Task: estimate the PBEsol result for a neutral missing Co atom (VCo) in Al3Co (space group P4_2/mnm, no. 136) (32-atom cell, Al-rich growth conditions).
Answer: ΔE_f 0.52 eV

Task: estimate the r²SCAN+D3(BJ) result for a neutral missing W atom (VW) (site 1 of 3) in W3NbS7Se (space group P3m1, no. 156) (36-atom supercell, referenced to the pure elements).
Answer: ΔE_f 5.64 eV

Task: estimate the PET-OMat-S (machine-learned potential) result for a neutral Hg antisite on the Cd site (HgCd) (next to 2 S and 2 Te) in ordered Cd0.5Hg0.5S0.5Te0.5 (space group Pm, no. 6) (24-atom supercell, referenced to the pure elements).
Answer: ΔE_f 0.79 eV

Q: What does TM give for a neutral Sb vacancy (site 1 of 2) in Ca8Sb5Te (space group I-4) (28-atom cell, from the pure elements) (remark: doubtful: it includes the strain energy of another functional's geometry)?
A: The ΔE_f is 1.68 eV.

Task: estimate the r²SCAN+SOC result for a neutral missing In atom (VIn) (next to 2 Sb and 4 Se) in In4SbSe3 (space group I4/mmm, no. 139) (32-atom supercell, referenced to the pure elements) (remark: doubtful: it includes the strain energy of another functional's geometry).
Answer: ΔE_f 0.50 eV

Task: estimate the LDA result for a neutral missing O atom (VO) (6-fold site) in Cs2ZrO3 (cesium zirconate) (space group Cmcm, no. 63) (36-atom supercell, referenced to the pure elements) (remark: doubtful: it includes the strain energy of another functional's geometry).
Answer: ΔE_f 6.95 eV

Task: estimate the PBEsol result for a neutral missing S atom (VS) (site 5 of 7) in Pb5Mg3S7Se (space group Cm, no. 8) (48-atom supercell, referenced to the pure elements).
Answer: ΔE_f 3.55 eV

Q: What does r²SCAN+D3(BJ) give for the neutral Ca self-interstitial (Ca_i) in TiIn2CaO6 (space group R3, no. 146) (40-atom supercell, referenced to the pure elements)?
A: The ΔE_f is 0.73 eV.

Task: estimate the HSE06 result for neutral C at an interstitial site (C_i) in Ga6AuY (space group P4/mmm, no. 123) (32-atom supercell, referenced to the pure elements) (remark: doubtful: it includes the strain energy of another functional's geometry).
Answer: ΔE_f 5.90 eV

Task: estimate the BEEF-vdW result for a neutral Nb vacancy in Nb2CuZn3 (space group P63/mmc) (36-atom cell, from the pure elements) (remark: doubtful: it includes the strain energy of another functional's geometry).
Answer: ΔE_f 2.12 eV

Q: What does MACE-MPA-0+D3(BJ) (machine-learned potential) give for a neutral Ga antisite on the Al site (GaAl) (site 3 of 3) in Al3Ga2InSb6 (space group Pm, no. 6) (48-atom supercell, referenced to the pure elements)?
A: The ΔE_f is -0.07 eV.

Task: estimate the PBEsol result for a neutral missing Hg atom (VHg) in SnHgCu2S2Se2 (space group C2, no. 5) (32-atom supercell, referenced to the pure elements).
Answer: ΔE_f 1.08 eV

Q: What does r2SCAN give for a neutral missing Sn atom (VSn) (site 4 of 8) in Sn8InCu4Au3 (space group P3m1, no. 156) (48-atom supercell, referenced to the pure elements)?
A: The ΔE_f is 1.42 eV.

Q: What does HSE06 give for a neutral Li antisite on the In site (LiIn) in ordered LiIn0.5Ga0.5Te2 (space group I-4, no. 82) (40-atom supercell, referenced to the pure elements) (remark: doubtful: it includes the strain energy of another functional's geometry)?
A: The ΔE_f is 1.92 eV.

Task: estimate the r2SCAN result for a neutral missing P atom (VP) (9-fold site) in Ru6YP4 (space group P-6m2, no. 187) (33-atom supercell, referenced to the pure elements).
Answer: ΔE_f 5.57 eV

Task: estimate the HSE06 result for a neutral missing In atom (VIn) (site 2 of 3) in In3Cu4ScO8 (space group P2/m, no. 10) (32-atom supercell, referenced to the pure elements) (remark: doubtful: it includes the strain energy of another functional's geometry).
Answer: ΔE_f 7.40 eV

Q: What does r2SCAN give for a neutral missing Mg atom (VMg) in MgIn2Se4 (magnesium indium selenide) (space group P-42m, no. 111) (28-atom supercell, referenced to the pure elements)?
A: The ΔE_f is 4.44 eV.

Q: What does GAM give for a neutral Bi-on-Au antisite in SrAuBi (space group F-43m) (24-atom cell, from the pure elements)?
A: The ΔE_f is 1.71 eV.

Q: What does PBEsol give for a neutral missing Se atom (VSe) (site 1 of 2) in ordered ZnS0.5Se0.375Te0.125 (space group Pmm2, no. 25) (32-atom supercell, referenced to the pure elements)?
A: The ΔE_f is 3.32 eV.

Q: What does r2SCAN give for a neutral Bi antisite on the Ga site (BiGa) (5-fold site) in BiGa3Pt4Sr2 (space group C222, no. 21) (30-atom supercell, referenced to the pure elements)?
A: The ΔE_f is 1.07 eV.

Task: estimate the MACE-MPA-0 (machine-learned potential) result for a neutral missing Hf atom (VHf) in CuHf4Si (space group P4/mcc, no. 124) (24-atom supercell, referenced to the pure elements).
Answer: ΔE_f 2.98 eV

Q: What does PET-OMat-S (machine-learned potential) give for the neutral N self-interstitial (N_i) in ordered In0.75Ga0.125Al0.125N (space group Pm, no. 6) (32-atom supercell, referenced to the pure elements)?
A: The ΔE_f is 2.42 eV.

Q: What does MACE-MPA-0 (machine-learned potential) give for a neutral missing Se atom (VSe) (site 1 of 4) in ordered W0.5Mo0.5Se2 (space group R3m, no. 160) (24-atom supercell, referenced to the pure elements) (remark: doubtful: it includes the strain energy of another functional's geometry)?
A: The ΔE_f is 2.44 eV.

Task: estimate the PBEsol result for a neutral missing Al atom (VAl) (6-fold site) in inverse spinel nickel aluminate (space group Imma, no. 74) (28-atom supercell, referenced to the pure elements) (remark: doubtful: two programs disagree under PBEsol).
Answer: ΔE_f 8.00 eV